Relaxed structures from a DFT study of Cu on Zn's site at the Se core of the 30° Shockley partial in ZnSe (F-43m)

They can include metastable forms and reference structures, such as a clean host or a free molecule. Learned potentials proposed many of the starting structures, and made any amorphous part.

The defect in the dipole's cell (CuSe288Zn287, charge +2, net moment 1 μB), relaxed in r2SCAN:
576
Lattice="21.4935 -19.6491 0.9503 20.2659 19.6491 -1.1305 0 0 16.0278" pbc="T T T"
Se 11.01 9.382 -0.538
Zn 27.235 10.238 -0.518
Se 27.235 12.673 -0.476
Se 15.694 6.127 -0.382
Zn 24.953 6.964 -0.41
Se 17.989 9.39 -0.376
Se 24.934 9.405 -0.426
Zn 13.334 10.188 -0.438
Zn 20.303 10.208 -0.372
Se 13.359 12.661 -0.434
Zn 15.689 13.465 -0.359
Zn 22.626 13.489 -0.377
Zn 22.717 3.68 -0.271
Se 22.659 6.126 -0.35
Zn 18.01 6.935 -0.346
Se 20.313 12.663 -0.347
Se 22.666 15.943 -0.299
Zn 18.079 16.761 -0.259
Se 25.237 -0.427 -0.078
Zn 20.58 0.404 -0.106
Zn 27.484 0.46 -0.1
Zn 25.423 -2.884 0.114
Se 30.206 -3.626 0.229
Se 13.911 -6.961 0.324
Zn 30.188 -6.129 0.322
Zn 11.524 -2.854 0.275
Zn 9.291 -6.198 0.53
Se 9.279 -3.768 0.594
Zn 32.559 -2.914 0.576
Se 37.238 -3.718 0.667
Zn 4.711 -2.871 0.776
Se 39.708 -0.426 0.82
Cu 9.422 0.329 0.849
Se 32.776 -0.418 0.863
Zn 37.424 0.416 0.864
Se 4.84 -0.415 0.953
Zn 2.551 0.436 0.996
Se 37.591 2.865 1.062
Zn 5.125 3.684 1.216
Zn 33.085 3.791 1.205
Se 33.068 6.207 1.272
Zn 30.743 0.665 1.404
Se 9.858 2.699 1.404
Zn 7.522 6.904 1.407
Se 30.756 3.03 1.454
Se 12.169 6.058 1.534
Zn 28.41 7.02 1.461
Se 28.407 9.447 1.473
Zn 26.078 13.485 1.541
Zn 12.181 3.566 1.587
Se 26.129 6.154 1.589
Zn 14.488 6.897 1.611
Se 14.495 9.368 1.573
Se 21.465 9.392 1.629
Zn 16.816 10.187 1.625
Zn 23.771 10.218 1.585
Se 16.84 12.651 1.644
Se 23.771 12.665 1.616
Se 16.947 2.855 1.716
Se 23.891 2.853 1.741
Zn 19.252 3.671 1.742
Zn 26.156 3.718 1.661
Se 19.184 6.122 1.663
Zn 21.489 6.943 1.653
Zn 19.161 13.475 1.662
Se 19.214 15.934 1.737
Zn 21.533 16.774 1.718
Se 14.835 -0.419 1.916
Se 21.763 -0.421 1.913
Se 28.705 -0.41 1.929
Zn 17.125 0.409 1.891
Zn 24.049 0.409 1.905
Se 24.267 -16.766 2.122
Zn 19.647 -15.943 2.14
Se 19.616 -3.681 2.074
Se 26.637 -3.676 2.139
Zn 14.969 -2.868 2.111
Zn 21.921 -2.872 2.07
Se 19.706 -13.493 2.211
Se 26.668 -13.506 2.236
Zn 22.027 -12.67 2.193
Se 22.043 -10.214 2.209
Zn 17.415 -9.39 2.244
Zn 24.364 -9.407 2.226
Se 17.379 -6.944 2.214
Se 24.354 -6.944 2.185
Zn 26.675 -6.15 2.232
Zn 19.688 -6.132 2.167
Zn 28.96 -2.896 2.188
Zn 15.124 -12.643 2.294
Se 29.023 -10.263 2.318
Se 15.103 -10.209 2.324
Se 31.356 -6.951 2.346
Zn 12.742 -6.135 2.326
Se 12.687 -3.7 2.266
Zn 31.34 -9.436 2.4
Zn 10.458 -9.402 2.481
Se 10.443 -6.97 2.526
Zn 33.692 -6.177 2.515
Se 33.74 -3.697 2.583
Zn 8.122 -2.881 2.583
Zn 36.094 -2.9 2.675
Se 8.216 -0.465 2.667
Se 5.825 -3.721 2.756
Zn 40.863 0.423 2.837
Se 36.25 -0.433 2.857
Zn 34.001 0.461 2.889
Se 1.392 -0.415 2.979
Zn 5.993 0.427 2.998
Zn 36.483 3.717 3.079
Se 6.286 2.86 3.228
Se 34.158 2.888 3.188
Zn 31.911 7.017 3.292
Zn 8.694 3.516 3.393
Se 8.684 6.029 3.409
Zn 29.554 3.82 3.473
Se 29.59 6.229 3.451
Zn 10.995 6.895 3.514
Se 11.007 9.376 3.466
Zn 27.236 10.244 3.489
Se 27.23 12.68 3.531
Se 13.425 2.818 3.624
Se 15.687 6.109 3.623
Zn 24.955 6.967 3.597
Se 17.988 9.384 3.63
Se 24.936 9.408 3.581
Zn 13.332 10.187 3.567
Zn 20.301 10.205 3.634
Se 13.358 12.66 3.573
Zn 15.689 13.465 3.648
Zn 22.626 13.489 3.63
Se 27.331 2.886 3.669
Zn 15.735 3.65 3.697
Zn 22.721 3.683 3.737
Se 22.662 6.128 3.658
Zn 18.002 6.926 3.659
Se 20.314 12.661 3.66
Se 22.666 15.943 3.708
Se 20.432 2.852 3.757
Zn 18.08 16.763 3.75
Se 11.342 -0.512 3.859
Se 18.3 -0.417 3.906
Se 25.235 -0.427 3.927
Zn 13.593 0.363 3.891
Zn 20.593 0.406 3.905
Zn 27.483 0.46 3.906
Se 20.779 -16.775 4.136
Zn 23.107 -15.94 4.125
Se 16.142 -3.683 4.121
Se 23.111 -3.683 4.088
Zn 18.44 -2.866 4.068
Zn 25.423 -2.885 4.121
Se 23.176 -13.487 4.195
Zn 18.568 -12.664 4.223
Zn 25.504 -12.676 4.228
Se 18.567 -10.215 4.243
Se 25.531 -10.214 4.236
Zn 20.884 -9.4 4.213
Se 20.858 -6.946 4.176
Zn 16.212 -6.129 4.218
Zn 23.173 -6.142 4.18
Se 30.206 -3.624 4.236
Se 16.249 -13.49 4.285
Zn 13.942 -9.394 4.335
Zn 27.86 -9.418 4.3
Se 13.91 -6.957 4.319
Se 27.866 -6.941 4.251
Zn 30.188 -6.125 4.329
Zn 11.541 -2.859 4.305
Se 11.628 -10.205 4.464
Zn 9.266 -6.141 4.533
Se 9.244 -3.707 4.588
Zn 32.559 -2.913 4.583
Se 37.239 -3.718 4.675
Zn 4.713 -2.874 4.783
Se 39.713 -0.425 4.836
Se 32.776 -0.418 4.87
Zn 37.428 0.416 4.876
Se 4.818 -0.416 4.952
Zn 2.541 0.439 4.991
Se 37.592 2.865 5.071
Zn 5.106 3.702 5.211
Zn 33.085 3.791 5.212
Se 33.068 6.208 5.278
Zn 30.743 0.665 5.41
Zn 7.514 6.923 5.373
Se 9.912 2.788 5.463
Se 30.756 3.031 5.46
Se 12.19 6.11 5.539
Zn 28.41 7.02 5.467
Se 28.406 9.447 5.479
Zn 26.083 13.498 5.549
Zn 12.219 3.645 5.585
Se 26.129 6.154 5.596
Zn 14.511 6.921 5.614
Se 14.504 9.385 5.579
Se 21.466 9.394 5.635
Zn 16.825 10.197 5.63
Zn 23.772 10.222 5.591
Se 23.776 12.67 5.623
Se 16.943 2.852 5.72
Se 23.893 2.853 5.749
Zn 19.247 3.67 5.746
Zn 26.157 3.718 5.668
Se 19.182 6.122 5.67
Zn 21.487 6.944 5.659
Se 16.846 12.659 5.651
Zn 19.167 13.48 5.669
Se 19.222 15.939 5.745
Zn 21.542 16.779 5.727
Zn 10.317 0.338 5.82
Se 14.829 -0.426 5.905
Se 21.767 -0.421 5.924
Se 28.704 -0.41 5.935
Zn 17.118 0.405 5.886
Zn 24.053 0.409 5.914
Se 24.257 -16.763 6.125
Zn 19.648 -15.943 6.15
Se 19.616 -3.681 6.082
Se 26.636 -3.677 6.147
Zn 14.974 -2.867 6.122
Zn 21.921 -2.873 6.077
Se 19.707 -13.492 6.22
Se 26.662 -13.491 6.234
Zn 22.029 -12.67 6.204
Se 22.044 -10.215 6.217
Zn 24.366 -9.407 6.236
Se 17.378 -6.945 6.22
Se 24.354 -6.945 6.193
Zn 26.675 -6.151 6.242
Zn 19.687 -6.133 6.175
Zn 28.96 -2.896 6.195
Zn 15.124 -12.641 6.3
Se 15.101 -10.206 6.329
Se 29.022 -10.25 6.312
Zn 17.415 -9.391 6.25
Zn 12.747 -6.162 6.334
Se 12.7 -3.73 6.275
Zn 31.343 -9.435 6.404
Se 31.357 -6.949 6.352
Zn 10.455 -9.401 6.477
Se 10.438 -6.969 6.508
Zn 33.693 -6.177 6.522
Se 33.741 -3.697 6.59
Zn 8.141 -2.865 6.641
Zn 36.095 -2.9 6.682
Se 5.839 -3.707 6.764
Se 8.204 -0.432 6.82
Se 36.249 -0.433 6.865
Zn 40.882 0.421 6.852
Zn 5.974 0.476 6.945
Zn 34.001 0.462 6.896
Se 1.417 -0.411 7
Zn 36.483 3.718 7.087
Se 6.282 2.901 7.216
Se 34.158 2.888 7.194
Zn 31.91 7.019 7.297
Zn 8.667 3.669 7.373
Se 8.669 6.127 7.403
Zn 29.555 3.82 7.479
Se 29.59 6.229 7.457
Zn 11.006 6.914 7.525
Se 11.012 9.392 7.475
Zn 27.235 10.243 7.495
Se 27.234 12.678 7.536
Se 13.447 2.848 7.624
Se 15.693 6.123 7.632
Zn 24.953 6.966 7.603
Se 17.991 9.39 7.637
Se 24.934 9.407 7.588
Zn 13.337 10.193 7.575
Zn 20.305 10.21 7.641
Se 13.362 12.665 7.581
Zn 22.631 13.495 7.636
Se 27.332 2.886 7.676
Zn 15.758 3.67 7.706
Zn 22.718 3.681 7.744
Se 22.66 6.127 7.665
Zn 18.008 6.934 7.667
Se 20.318 12.666 7.667
Zn 15.692 13.467 7.655
Se 22.679 15.95 7.715
Se 20.428 2.851 7.763
Zn 18.083 16.763 7.757
Se 11.468 -0.466 7.947
Se 18.292 -0.417 7.91
Se 25.237 -0.427 7.936
Zn 13.713 0.421 7.912
Zn 20.587 0.404 7.91
Zn 27.484 0.46 7.914
Se 20.784 -16.775 8.145
Zn 23.113 -15.943 8.136
Se 16.143 -3.688 8.131
Se 23.111 -3.683 8.096
Zn 18.44 -2.865 8.076
Zn 25.423 -2.885 8.128
Se 23.182 -13.489 8.205
Zn 18.567 -12.664 8.23
Zn 25.512 -12.681 8.242
Se 25.534 -10.218 8.246
Zn 20.883 -9.4 8.22
Se 20.858 -6.946 8.183
Zn 16.211 -6.134 8.224
Zn 23.172 -6.142 8.188
Se 30.206 -3.624 8.242
Se 16.248 -13.488 8.292
Se 18.567 -10.215 8.25
Zn 13.941 -9.399 8.344
Zn 27.865 -9.428 8.311
Se 13.909 -6.963 8.333
Se 27.867 -6.947 8.259
Zn 30.188 -6.126 8.336
Zn 11.546 -2.885 8.276
Se 11.624 -10.202 8.466
Zn 9.286 -6.184 8.536
Se 9.278 -3.755 8.591
Zn 32.559 -2.913 8.59
Se 37.242 -3.716 8.682
Zn 4.727 -2.859 8.785
Se 39.714 -0.425 8.842
Se 32.776 -0.417 8.877
Zn 9.391 0.359 8.929
Zn 37.429 0.417 8.882
Se 4.887 -0.404 8.965
Zn 2.588 0.432 9.015
Se 37.593 2.866 9.078
Zn 5.122 3.691 9.226
Zn 33.085 3.792 9.219
Se 33.067 6.209 9.283
Zn 30.743 0.665 9.418
Se 9.812 2.783 9.375
Zn 7.519 6.917 9.417
Se 30.756 3.031 9.467
Se 12.166 6.063 9.543
Zn 28.41 7.018 9.473
Se 28.405 9.444 9.485
Zn 12.174 3.574 9.575
Se 26.128 6.152 9.603
Zn 14.487 6.898 9.621
Se 14.496 9.369 9.586
Se 21.465 9.393 9.642
Zn 16.817 10.188 9.638
Zn 23.771 10.219 9.598
Se 23.774 12.667 9.63
Zn 26.083 13.488 9.555
Se 16.944 2.852 9.73
Zn 26.156 3.717 9.675
Se 19.182 6.121 9.677
Zn 21.488 6.943 9.667
Se 16.844 12.652 9.658
Zn 19.165 13.476 9.675
Zn 21.544 16.775 9.732
Se 23.892 2.852 9.755
Zn 19.25 3.67 9.755
Se 19.223 15.936 9.751
Se 14.848 -0.43 9.931
Se 21.765 -0.422 9.93
Se 28.704 -0.41 9.942
Zn 17.136 0.407 9.906
Zn 24.051 0.408 9.92
Se 24.27 -16.766 10.135
Se 19.616 -3.682 10.089
Zn 14.972 -2.88 10.13
Zn 21.922 -2.873 10.084
Zn 19.65 -15.943 10.157
Se 19.707 -13.493 10.226
Zn 22.029 -12.671 10.211
Se 22.044 -10.215 10.224
Zn 24.366 -9.408 10.243
Se 17.377 -6.945 10.229
Se 24.355 -6.945 10.2
Zn 26.676 -6.152 10.247
Zn 19.687 -6.134 10.182
Se 26.637 -3.678 10.154
Zn 28.96 -2.897 10.202
Se 26.668 -13.5 10.253
Zn 15.123 -12.642 10.308
Se 29.023 -10.253 10.332
Se 15.101 -10.207 10.339
Zn 17.414 -9.391 10.258
Zn 12.745 -6.151 10.341
Se 12.69 -3.717 10.285
Zn 31.341 -9.432 10.414
Se 31.357 -6.947 10.36
Zn 10.457 -9.41 10.488
Se 10.442 -6.98 10.526
Zn 33.693 -6.175 10.529
Se 33.741 -3.695 10.596
Zn 8.151 -2.918 10.611
Zn 36.095 -2.9 10.688
Se 5.839 -3.717 10.768
Se 8.322 -0.524 10.869
Se 36.249 -0.433 10.87
Zn 40.885 0.421 10.854
Zn 34 0.462 10.902
Se 1.42 -0.415 10.999
Zn 6.065 0.413 10.999
Zn 36.483 3.717 11.093
Se 6.289 2.852 11.235
Se 34.157 2.889 11.201
Zn 31.91 7.014 11.305
Zn 8.672 3.549 11.398
Se 8.681 6.048 11.425
Zn 29.553 3.819 11.486
Se 29.59 6.228 11.464
Zn 10.997 6.899 11.527
Se 11.008 9.379 11.479
Zn 27.232 10.232 11.502
Se 27.225 12.665 11.544
Se 13.406 2.823 11.627
Se 15.682 6.106 11.636
Zn 24.952 6.962 11.61
Se 17.986 9.382 11.644
Se 24.931 9.402 11.595
Zn 13.332 10.188 11.58
Zn 20.3 10.204 11.648
Se 13.359 12.661 11.586
Zn 22.629 13.488 11.644
Se 27.331 2.885 11.683
Zn 15.729 3.647 11.707
Se 22.659 6.126 11.672
Zn 17.999 6.924 11.672
Se 20.315 12.661 11.674
Zn 15.689 13.465 11.661
Se 22.676 15.943 11.722
Se 20.429 2.85 11.77
Zn 22.72 3.68 11.751
Zn 18.081 16.762 11.762
Se 11.341 -0.541 11.939
Se 18.301 -0.42 11.923
Se 25.236 -0.428 11.943
Zn 13.609 0.383 11.87
Zn 20.594 0.404 11.921
Zn 27.483 0.459 11.921
Zn 23.117 -15.945 12.142
Se 16.144 -3.686 12.141
Se 23.112 -3.684 12.103
Zn 18.442 -2.869 12.084
Zn 25.423 -2.886 12.135
Se 20.787 -16.776 12.152
Se 23.181 -13.491 12.212
Zn 18.567 -12.664 12.237
Zn 25.509 -12.68 12.25
Zn 20.883 -9.401 12.227
Se 20.858 -6.947 12.19
Zn 16.211 -6.133 12.234
Zn 23.173 -6.143 12.194
Se 16.248 -13.489 12.299
Se 18.567 -10.215 12.257
Se 25.533 -10.218 12.254
Zn 27.862 -9.422 12.321
Se 13.907 -6.957 12.341
Se 27.866 -6.944 12.267
Zn 30.188 -6.126 12.344
Se 30.206 -3.624 12.25
Zn 11.53 -2.918 12.32
Zn 13.94 -9.395 12.352
Se 11.626 -10.208 12.476
Zn 9.275 -6.2 12.552
Se 9.254 -3.774 12.613
Zn 32.559 -2.913 12.597
Se 37.24 -3.718 12.688
Zn 4.726 -2.876 12.797
Se 39.714 -0.425 12.844
Se 32.775 -0.417 12.883
Zn 37.429 0.417 12.887
Se 4.876 -0.419 12.973
Zn 2.581 0.43 13.011
Se 37.594 2.865 13.084
Zn 5.123 3.684 13.236
Zn 33.084 3.792 13.226
Se 33.066 6.209 13.293
Zn 30.742 0.665 13.424
Zn 7.52 6.909 13.406
Se 9.896 2.795 13.468
Se 30.755 3.031 13.474
Zn 28.41 7.016 13.482
Se 28.405 9.441 13.493
Zn 12.214 3.64 13.605
Se 12.186 6.105 13.552
Se 26.128 6.151 13.61
Zn 14.508 6.918 13.628
Se 14.502 9.383 13.592
Se 21.462 9.39 13.65
Zn 16.823 10.195 13.644
Zn 23.769 10.215 13.606
Se 23.77 12.663 13.638
Zn 26.079 13.479 13.565
Se 16.936 2.85 13.73
Zn 26.157 3.716 13.682
Se 19.179 6.118 13.683
Zn 21.485 6.94 13.673
Se 16.844 12.657 13.664
Zn 19.165 13.478 13.682
Zn 21.539 16.776 13.737
Zn 10.249 0.373 13.842
Se 23.892 2.852 13.762
Zn 19.244 3.667 13.758
Se 19.219 15.937 13.757
Se 14.804 -0.422 13.91
Se 21.767 -0.422 13.94
Se 28.704 -0.41 13.95
Zn 17.106 0.403 13.895
Zn 24.052 0.408 13.929
Se 24.271 -16.77 14.143
Se 19.617 -3.682 14.097
Zn 14.974 -2.866 14.136
Zn 21.922 -2.873 14.091
Zn 19.651 -15.944 14.162
Se 19.707 -13.494 14.233
Zn 22.029 -12.671 14.218
Se 22.044 -10.216 14.231
Se 17.379 -6.946 14.235
Se 24.354 -6.946 14.208
Zn 19.688 -6.133 14.189
Se 26.637 -3.678 14.162
Zn 28.96 -2.897 14.209
Se 26.668 -13.506 14.254
Zn 15.122 -12.642 14.314
Se 29.024 -10.261 14.333
Se 15.1 -10.206 14.345
Zn 17.414 -9.392 14.265
Zn 24.365 -9.409 14.251
Zn 26.675 -6.152 14.257
Se 12.696 -3.721 14.307
Zn 31.343 -9.439 14.42
Se 31.357 -6.953 14.367
Zn 12.747 -6.16 14.358
Zn 10.459 -9.418 14.497
Se 10.446 -6.989 14.535
Zn 33.692 -6.179 14.536
Se 33.74 -3.698 14.603
Zn 8.144 -2.948 14.651
Zn 36.093 -2.901 14.694
Se 5.83 -3.726 14.783
Se 8.223 -0.515 14.932
Se 36.247 -0.434 14.875
Zn 40.879 0.421 14.858
Zn 33.999 0.461 14.908
Se 1.415 -0.414 14.999
Zn 5.986 0.451 15.007
Zn 36.482 3.717 15.099
Se 6.3 2.875 15.243
Se 34.157 2.888 15.208
Zn 31.91 7.017 15.315
Zn 8.695 3.616 15.441
Se 8.679 6.088 15.433
Zn 29.554 3.819 15.494
Se 29.59 6.229 15.472
Zn 11.007 6.903 15.546
Se 13.451 2.868 15.642
Se 27.332 2.885 15.691
Zn 15.765 3.677 15.722
Se 20.425 2.851 15.775
Se 11.459 -0.425 15.904
Se 18.282 -0.416 15.92
Zn 13.713 0.45 15.929
Zn 23.116 -15.945 16.149
Se 16.142 -3.684 16.143
Se 23.112 -3.683 16.11
Zn 18.44 -2.863 16.089
Se 20.786 -16.776 16.158
Se 23.182 -13.491 16.218
Zn 18.566 -12.664 16.243
Zn 20.882 -9.4 16.233
Se 20.858 -6.946 16.197
Zn 16.212 -6.131 16.239
Zn 23.172 -6.141 16.201
Se 16.248 -13.489 16.305
Zn 25.513 -12.685 16.255
Se 18.566 -10.215 16.263
Se 25.534 -10.221 16.259
Zn 27.865 -9.432 16.328
Se 27.867 -6.951 16.274
Zn 13.941 -9.398 16.36
Se 11.625 -10.205 16.49
